Crystal; Space group; System; Functional; Remark; Result
reaction Al(Me-amd)Cl* → AlCl* + Me-amd* on Al/Cu-terminated θ-CuAl2(101); -; Me-amd: N,N'-dimethylacetamidinate; harmonic transition-state theory on RPBE//rev-vdW-DF2; "the surface itself rearranges; DFT didn't follow the whole path"; "log10(k_f/s⁻¹) at 200 °C 5.7; log10(k_f/s⁻¹) at 300 °C 6.6; log10(k_f/s⁻¹) at 400 °C 7.3; 300 °C reverse rate constant per site at unit coverages, log10(k/s⁻¹) 8.5"
clean Mo(110) surface; -; "band of the C-C stretch of CH bonded to two C and Ru (the lower in wavenumber of 2 such; one mode per cell) at the reacting site after the step RuCp2 → Ru(C5H5)* + C5H5*, cell covering 1.1 square nanometres"; rev-vdW-DF2; the product may have lower forms; avg. bond length (stretching bonds) 1.429 angstrom
rutile TiO2; P42/mnm; Ir on Ti's site, charge -1, atom: O with 2 Ti at 1.93 Å and 1 Ir at 2.00 Å, 2.0 Å from the defect; PBEsol ΔSCF on r2SCAN geometries; such values missed their lab check; O 1s core-electron binding energy shift (ΔCEBE) relative to the pristine lattice 0.42 eV
the reaction Al(CH3CH(CH2)CH3)3* → Al(CH3CH(CH2)CH3)2* + CH3CH(CH2)CH3* on Al-terminated Ni2Al3(10-11); -; -; r2SCAN+rVV10//rev-vdW-DF2; the same calculation in rev-vdW-DF2 missed its lab check; "activation energy from the adsorbed reactant 0.06 eV; E_TS − E(gas-phase reactant) -1.53 eV"
polar orthorhombic hafnium dioxide; No. 29; La at the Hf position paired with Mg at the Hf position, charge 0, spin 1/2, about C1 symmetry, nucleus: La with 8 O at 2.19 to 2.99 Å, part of the defect, 4.04 Å from the atom with the most spin; PBEsol on HSE06 geometries; the electron may be partly the host's own; site spin magnetisation (Voronoi-cell integration) 0.001 electrons
Ga atom occupying an Ti site in amorphous Ru50Ti50; -; site-averaged; RPBE on r2SCAN geometries; "not checked against measurements; a learned potential made the glass; only 1 site gave a value"; formation energy of the substitutional atom, bulk Ga and Ti references 0.09 eV
ruthenium monosilicide; No. 221; Cu at the Si position, chemical-potential range limited by precipitation of the pure elements or by vacancies forming spontaneously, without other compounds as competing phases; optB86b-vdW on r2SCAN geometries; "not checked against measurements; may not be converged with the cell's size"; "solution energy of Cu under Ru-rich conditions, relative to bulk Cu 0.11 eV; solution energy of Cu under Si-rich conditions, relative to bulk Cu 0.71 eV"
zinc-blende ZnSe; F-43m; Ge on Zn's site, net spin 0 μB at charge +2 and 1 μB at charge +1; DFT (r2SCAN); such values missed their lab check; PL FWHM (0 K, electron capture, initial charge +2) 0.26 eV
amorphous ternary oxide containing indium and gallium in a mole ratio of 1 to 2; -; metal with the most spin at an O vacancy (charge +1); LAK on r2SCAN geometries; "not checked against measurements; a learned potential made the glass; the isotropic part lacks core polarization; such forms are almost never the stable ones; some sites may ionize in a larger cell"; "maximum isotropic hyperfine coupling constant of ⁶⁹Ga over 21 sites where that is Ga 4059 MHz; 1σ of the ⁶⁹Ga Fermi-contact hyperfine coupling across 21 sites where that is Ga 856 MHz"
4H-silicon carbide; -; Sc at the Si position paired with the O interstitial, 4H polytype, charge 0, spin 1/2, on the quasi-cubic site of Si, about Cs symmetry, nucleus: C with 1 O at 1.36 Å, 2 Si at 1.83 Å and 1 Sc at 2.42 Å, with the most spin; hybrid DFT (HSE06); -; "isotropic ¹³C hyperfine coupling constant 68.4 MHz; anisotropic ¹³C HFC A_aniso (A∥ = A_iso + 2A_aniso) 61.3 MHz; site spin magnetisation (Voronoi-cell integration) 0.618 electrons; net s-electron spin within the atom's projector augmented-wave sphere 0.021 electrons; PAW-sphere p spin population of the atom 0.327 electrons"
second transition state (TS2) in the mechanism by which H3PO4 cleaves the Si–O bond of Si(OH)2F-OSi(OH)3 (a cluster representing SiO2) in water; -; "no further explicit waters, etchant at 1 mol/L, associative path; at this point: H transfer"; B3LYP-D4/C-PCM; -; "r(Si–O_leaving) 1.832 angstrom; imaginary-mode frequency ν_i (magnitude) 639 1/cm"
interstitial oxygen in amorphous indium zinc oxide (In:Zn = 5:1); -; charge -2, as an oxide ion, with O bonded to In at 2.12 Å, In at 2.15 Å, In at 2.21 Å, Zn at 2.46 Å, In at 2.48 Å; DFT (r2SCAN); a learned potential made the glass; "harmonic frequency of the defect's highest localized mode with the host clamped 514 1/cm; Bader partial charge on that oxygen -1.29 e"